Computed values

At the r²SCAN level, post-perovskite PtCaO3 shows a percent change of axes for 1 percent of volume (a) of 0.28, a percent change of axes for 1 percent of volume (b) of 0.45 and a percent change of axes for 1 percent of volume (c) of 0.27.

According to r²SCAN, Ru4ScB4 (I4_1/acd) has a nearest neighbours (B–B) of 1.77 Å, a nearest neighbours (Ru–B) of 2.11 Å and a nearest neighbours (Sc–Ru) of 2.83 Å.

According to r²SCAN, Bi6Ca4O13 (Amm2) has a largest longitudinal e of 0.82 C/m², a largest longitudinal d of 11.2 pC/N, a largest shear d of 20.7 pC/N, a size of hydrostatic d of 7.5 pC/N, a largest longitudinal g of 74.4 mV m/N and a largest thickness coupling k2 of 4.4 %.

According to PBEsol + spin-orbit coupling, Ir (P63/mmc) has a superconducting temperature at other mu star (0.10) of 1.7 K and a superconducting temperature at other mu star (0.16) of 0.39 K.

At the r²SCAN level, Ba2Bi2Si4O13 (C2/c) shows a vibrational free energy (50 K) of 77 meV/atom, a vibrational free energy (100 K) of 75 meV/atom, a vibrational free energy (200 K) of 64 meV/atom, a vibrational free energy (298 K) of 46 meV/atom, a vibrational free energy (600 K) of -42 meV/atom and a vibrational free energy (1000 K) of -213 meV/atom.

At the r²SCAN level, antiperovskite lithium oxide bromide (Pm-3m) shows a rms displacement along one axis at 298 K (Li) of 0.128 Å, a rms displacement along one axis at 298 K (O) of 0.087 Å and a rms displacement along one axis at 298 K (Br) of 0.100 Å.

According to r2SCAN+U, 6H-A phase of NiBa3Sb2O9 (remark: without LO-TO splitting) has a top optical phonon of 761 cm⁻¹.

At the r²SCAN level, gamma-lithium tetrathiophosphate shows an energy above hull of 0.0 meV/atom, a cohesive energy of 3.57 eV/atom and a density of 1.90 g/cm³.

According to r2SCAN + spin-orbit coupling, zinc-blende Ge0.5Si0.5 (F-43m) (remark: The undoped crystal's own electrons and holes change the coefficient by 10 μV/K or more up to 10¹⁹ per cm³ at 900 K, and the second set's often at heavier doping and lower temperature too. Those values hang on the gap, and on giving electrons and holes the same relaxation time. r2SCAN usually makes a gap too narrow. HSE06 gives these bands a gap of 1.04 eV) has a undoped carriers of each sign (600 K) of 5.6e+16 per cm³ and a undoped carriers of each sign (900 K) of 1.1e+18 per cm³.

At the r²SCAN level, Zn3Ag2La (P6/mmm) shows a resistivity at 300 K of 25.0 μΩ cm.

At the r²SCAN level, Ga2SrB2O7 (Cmcm) shows a highest phonon frequency of 1449 cm-1, a highest longitudinal phonon frequency at gamma of 1449 cm-1, a mean phonon frequency of 500 cm-1, a Debye temperature of the mean phonon frequency of 958 K, a widest phonon gap of 220 cm-1 and a zero point energy of 92.9 meV/atom.

At the HSE06 level, diterbium trisulfide (Pnma) shows an electronic permittivity of 6.85, a refractive index of 2.62, a birefringence of 0.035, a reflectance below the gap of 0.200 and an electronic polarisability of 17.2 Å³ per formula unit.